When Li1 Ni1 Sc1 Sn1 in F-43m is calculated with RPA@r2SCAN (remark: doubtful: it includes the strain energy of another functional's geometry), the ΔEf is -0.66 eV/atom.
When Li2 Se4 Si1 Zn1 in I-4 is calculated with PET-MAD-S 1.6 (machine-learned potential), the ΔEf is -1.00 eV/atom.
When Br2 H4 Mg1 O2 in C2/m is calculated with HSE06+BSE, the EB of the lowest-lying direct exciton is 0.749 eV, the energy of the first bright exciton is 5.016 eV and the refractive index n at 589 nm with electron-hole interaction is 1.772.
We ran r2SCAN meta-GGA on Al1 As3 Ga1 Y1 in C222_1 and found that its conduction-band effective mass is 0.40 mₑ.
When Be2 Li2 P1 Sb1 in P4mm is calculated with PET-OMat-S (machine-learned potential), the lowest optical-branch frequency at the BZ center (negative for an imaginary mode) is 116.5 cm^-1, the orientation-averaged phonon thermal conductivity at room temperature is 4.065 W m⁻¹ K⁻¹, the κL (⊥ c, 300 K) is 4.777 W m⁻¹ K⁻¹, the lattice thermal conductivity κL along c at room temperature is 2.641 W m⁻¹ K⁻¹ and the average lattice thermal conductivity of the isotopically pure crystal at room temperature is 4.079 W m⁻¹ K⁻¹.
When B2 Co3 Mn1 in Fmm2 is calculated with r2SCAN+rVV10, the mean atomic volume is 8.8 Å3/atom.
When Cd1 Mg1 O3 Zn1 in P3m1 (+1.5% uniaxial deformation along [1-100], cell otherwise fixed) is calculated with MACE-MPA-0 (machine-learned potential), the strain energy is 1.459 meV/atom and the uniaxial stress σ (positive in tension) is 2.251 GPa.
We ran DFT-LDA on Co3 Si1 Ta8 in P422 and found that its electronic density of states near the Fermi level (within about 0.4 eV) is 0.925 states/eV per atom.
When Hg1 Pb3 S4 in P-43m is calculated with PET-OMAD-S (machine-learned potential), the ΔEf is -0.27 eV/atom.
When Ag1 I6 Li1 Pb2 in R3 (pressure: 4 GPa) is calculated with r2SCAN meta-GGA, the static εr is 14.3.
When As1 In5 N2 P2 in R3m is calculated with DFT (PBEsol), the mean atomic volume is 21.6 Å3/atom.
We ran EV93 on Al1 As1 P1 Y1 in P3m1 and found that its theoretical Eg (direct) is 1.674 eV.